Simulation summary

Q: What does r2SCAN give for WPd6Al in P4/mmm?
A: The magnitude of m_s(W) with SOC is 0.00 μ_B and the total spin mag. moment incl. SO coupling is 0.00 μB per formula unit.

Q: What does r2SCAN give for Ni2LaAsN in Cmcm, #63?
A: The avg. Bader vol. (La) is 18.5 Å3, the avg. Bader vol. (Ni) is 12.0 Å3, the avg. Bader vol. (As) is 18.1 Å3 and the avg. Bader vol. (N) is 12.2 Å3.

Task: estimate the r2SCAN+rVV10 result for BaZrZnAs3 in P21/m.
Answer: bare conduction-electron plasma energy E_p 2.60 eV, smallest principal Drude plasma energy ħω_p 1.40 eV, lowest plasmon energy 12.12 eV, opaque-surface solar absorptance α_sol 59 %, visible light transmittance of a 10 nm film 50 % and hyperbolic window width 0.00 eV

Q: What does r2SCAN+rVV10 give for InLi2I3 in C2/m, #12?
A: The avg. Bader vol. (Li) is 4.1 Å3, the avg. Bader vol. (In) is 33.3 Å3 and the avg. Bader vol. (I) is 55.2 Å3.

Task: estimate the r2SCAN result for Sr2Cu3 in Cmcm.
Answer: ω_p 4.16 eV, √⟨v_F²⟩ 6.01 ×10⁵ m/s, ρ_0λ product 18.6 ×10⁻¹⁶ Ω m², ω_p,min 3.57 eV, maximum plasma energy ħω_p 4.76 eV and resistivity scaling figure of merit ρλ for the best axis 14.7 ×10⁻¹⁶ Ω m²

Task: estimate the r2SCAN result for Sn2In3Ag in Cmmm, #65.
Answer: hyperbolic window width 0.00 eV and average interband dielectric loss factor ε″ over the 800–2500 nm band 79

Q: What does r2SCAN+rVV10 give for C9H11NOS in P-1, #2?
A: The average Bader charge of C is 0.17 e, the average Bader charge of H is 0.09 e, the average Bader charge of O is -1.16 e, the average Bader charge of N is -1.32 e and the average Bader charge of S is -0.03 e.

Q: What does r2SCAN+rVV10 give for RbCsH2 in P4/mmm, #123?
A: The density of states effective mass for electrons is 0.80 m₀, the effective density of states in the conduction band at 300 K is 1.8e+19 per cm³, the energy separation to the next conduction band is 0.65 eV, the valence-band hole effective mass is 0.81 m₀, the density-of-states mass m_d* for holes is 1.3 m₀ and the effective density of states in the valence band at 300 K is 3.6e+19 per cm³.

Q: What does r2SCAN give for Mn3SiC in Cmcm, #63?
A: The imaginary part of the interband dielectric function at 3 eV is 12 and the imaginary part of the interband dielectric function at 5 eV is 10.

Q: What does r2SCAN+rVV10 give for MnLaCsS3 in Cmcm, #63?
A: The electric field gradient V_zz at Cs is 3.83 ×10²¹ V/m², the cesium electric field gradient (EFG) asymmetry parameter is 0.67, the Cs quadrupolar coupling constant C_Q (absolute value) is 0.317 MHz, the Cs NQR frequency ν_NQR (highest line) is 0.065 MHz, the electric field gradient V_zz at La is 9.27 ×10²¹ V/m² and the lanthanum electric field gradient (EFG) asymmetry parameter is 0.22.

Q: What does r2SCAN give for PtRhMoNb in Pmmm, #47?
A: The (ρλ)_max (worst transport axis) is 9.25 ×10⁻¹⁶ Ω m².

Task: estimate the r2SCAN+rVV10 result for AgNb2F12 in P-1.
Answer: avg. Bader vol. (Ag) 14.9 Å3, avg. Bader vol. (Nb) 8.6 Å3 and avg. Bader vol. (F) 14.7 Å3